{"compound": "Ti3Nb3Co7", "space_group": "R3m", "system": "neutral Co-on-Ti antisite (site 2 of 3), 52-atom cell", "method": "r2SCAN+rVV10", "remark": "doubtful", "density of states within about 0.4 eV of the Fermi energy [states/eV per atom]": 1.015, "spin polarisation near the Fermi level [%]": -19.57, "total magnetic moment per cell [μB]": 31.75, "largest local spin magnetic moment μ_spin [μB]": 1.807}
{"compound": "V2TiSi6", "space_group": "No. 21", "method": "SevenNet-l3i5 (machine-learned potential)", "volume per atom [Å^3/atom]": 13.2}
{"compound": "CuPd2Mg6", "space_group": "No. 164", "system": "(11-20) facet, d_slab = 9.1 Å", "method": "vdW-DF3-opt2", "E_vac − E_F [eV]": 4.01}
{"compound": "Sc7YN8", "space_group": "No. 123", "system": "C replacing N (site 3 of 5), C doping level: 6.25%", "method": "vdW-DF2", "theoretical HOMO-LUMO gap [eV]": 0.000}
{"compound": "SrLa3Pd4As4", "space_group": "C2/m", "method": "DFT-r2SCAN", "average nearest-neighbor distance around La (CN = 12) [angstrom]": 3.246, "average nearest-neighbor distance around Sr (CN = 12) [angstrom]": 3.284}
{"compound": "Cu8Au2Si", "space_group": "No. 12", "system": "(1 0 0) facet, d_slab = 6.3 Å", "method": "DFT-PBEsol", "surface energy γ [J m-2]": 1.63}
{"compound": "RuTa3Se8", "space_group": "No. 8", "system": "I replacing Se (site 2 of 4), 1 of 16 replaced", "method": "DFT-r2SCAN", "remark": "doubtful: a reported test of magnetic order or of stability may not show what is said of it", "density of states within about 0.4 eV of the Fermi energy [states/eV per atom]": 0.291}
{"compound": "L12 Pd3Cr", "system": "W replacing Cr, 1 of 8 replaced", "method": "DFT-r2SCAN", "remark": "doubtful: it includes the strain energy of another functional's geometry", "substitution energy [eV]": 0.32}